First-principles data

r2SCAN gives ordered Pd<sub>2</sub>Ge<sub>0.5</sub>Si<sub>0.5</sub> in Pnma a B<sub>0</sub> of 173 GPa.